First-principles data

| formula | symmetry | functional | calculated energy gap [eV] |
|---|---|---|---|
| MgCd₂Se₂S | Cmc2₁ | HSEsol | 2.36 |